At the PBEsol level, a (101)-oriented Cr2Mn3Al surface (space group #123) (10.6 Å thin film) (remark: doubtful) shows a DOS within ~0.2 eV of EF of 0.878 states/eV per atom, a spin polarisation in the vicinity of the Fermi level of -24.88 % and a highest spin moment of any atom of 2.999 μB.
According to r2SCAN, a (010)-oriented Sc3NiZn2 surface (space group #65) (6.9 Å thin film) has a DOS within ~0.2 eV of EF of 1.111 states/eV per atom.
According to PBEsol, a (100)-oriented FeRhNi2 surface (space group #139) (8.9 Å thin film) has a DOS within ~0.2 eV of EF of 1.080 states/eV per atom, a spin polarisation in the vicinity of the Fermi level of -29.33 % and a highest spin moment of any atom of 3.140 μB.
According to r2SCAN, a (100)-oriented Zr4NbN4 surface (space group #87) (14.1 Å thin film) has a DOS within ~0.2 eV of EF of 0.384 states/eV per atom.
At the r2SCAN+SOC level, a (001)-oriented Ti4Pd4Zn surface (space group #139) (7.6 Å thin film) shows a DOS within ~0.2 eV of EF of 1.043 states/eV per atom.
According to PBEsol, a film, in (0001) orientation, of Sc3Rh2 (thickness ≈ 11 Å, Lu substituted for the outermost Sc) has a DOS within ~0.2 eV of EF of 0.726 states/eV per atom.
According to HSE06, Pd4AuZn5 (space group #123) has a DOS within ~0.2 eV of EF of 0.207 states/eV per atom.
According to PBEsol, a (110)-oriented HfMnIr2 surface (space group #225) (4.4 Å thin film) has a DOS within ~0.2 eV of EF of 0.776 states/eV per atom, a spin polarisation in the vicinity of the Fermi level of 19.66 % and a highest spin moment of any atom of 3.572 μB.
At the r2SCAN level, the (110) surface of Co4Ni3 (space group Immm) (4.0 Å film) shows a DOS within ~0.2 eV of EF of 0.946 states/eV per atom, a spin polarisation in the vicinity of the Fermi level of -71.05 % and a highest spin moment of any atom of 2.079 μB.
According to PBEsol, a (001)-oriented MgGa12 surface (space group #204) (7.7 Å thin film) (remark: doubtful) has a DOS within ~0.2 eV of EF of 0.382 states/eV per atom.
According to HSE06, the (11-20) surface of Zr2InN (space group R-3m) (9.8 Å film) has a DOS within ~0.2 eV of EF of 0.334 states/eV per atom.
At the HSE06 level, a (110)-oriented Zr4Zn3Al surface (space group #123) (10.8 Å thin film) shows a DOS within ~0.2 eV of EF of 0.732 states/eV per atom.
According to PBEsol, the (10-11) surface of Au7Ag6 (space group R-3m) (9.3 Å film) (remark: doubtful: the k-mesh, or the interpolation on it, may be too coarse) has a DOS within ~0.2 eV of EF of 0.258 states/eV per atom.
At the r2SCAN+SOC level, a (101)-oriented Nb5Ga3 surface (space group #140) (11.3 Å thin film) shows a DOS within ~0.2 eV of EF of 0.808 states/eV per atom.
At the PBEsol level, a film, in (110) orientation, of MoMn2Al (thickness ≈ 8 Å, Sn substituted for the outermost Al) shows a DOS within ~0.2 eV of EF of 0.901 states/eV per atom, a spin polarisation in the vicinity of the Fermi level of -45.03 % and a highest spin moment of any atom of 1.710 μB.
At the HSEsol level, a (010)-oriented Ti2WCo3Ge3 surface (space group #38) (10.5 Å thin film) (remark: doubtful: the cells may be in different spin or electronic states, so their differences needn't come from the stated change) shows a DOS within ~0.2 eV of EF of 0.190 states/eV per atom, a spin polarisation in the vicinity of the Fermi level of 10.06 % and a highest spin moment of any atom of 1.874 μB.
According to vdW-DF3-opt2, CsNaHgF6 (space group #149) has a DOS within ~0.2 eV of EF of 1.200 states/eV per atom.
According to r2SCAN+SOC, a (11-20)-oriented Nb2CSb surface (space group #166) (11.4 Å thin film) has a DOS within ~0.2 eV of EF of 0.639 states/eV per atom.
According to r2SCAN, the (100) surface of Ba2CuO3 (space group Immm) (7.5 Å film) has a DOS within ~0.2 eV of EF of 0.237 states/eV per atom.
At the PBEsol level, Ca4Zn3In (space group #139) shows a DOS within ~0.2 eV of EF of 0.581 states/eV per atom, a shear modulus (VRH average) of 23.76 GPa, a modulus of elasticity (Hill average) of 58.86 GPa, a C11 of 78.46 GPa, a C12 of 4.20 GPa and a C13 of 29.11 GPa.
According to HSE06, a film, in (110) orientation, of NbPdZn2 (thickness t ≈ 8 Å (ordered-cell indices), Ti substitution at the outermost Nb sites) has a DOS within ~0.2 eV of EF of 0.340 states/eV per atom, a spin polarisation in the vicinity of the Fermi level of -0.64 % and a highest spin moment of any atom of 1.444 μB.
At the LDA level, a (110)-oriented TaMnRuGa surface (space group #216) (4.3 Å thin film) shows a DOS within ~0.2 eV of EF of 0.957 states/eV per atom, a spin polarisation in the vicinity of the Fermi level of -43.70 % and a highest spin moment of any atom of 2.138 μB.
At the PBEsol level, a (100)-oriented LaIrGe2Si surface (space group #107) (8.8 Å thin film) shows a DOS within ~0.2 eV of EF of 0.522 states/eV per atom.
According to TASK, the (11-20) surface of NiSiP2 (space group P3m1) (3.4 Å film) has a DOS within ~0.2 eV of EF of 0.575 states/eV per atom.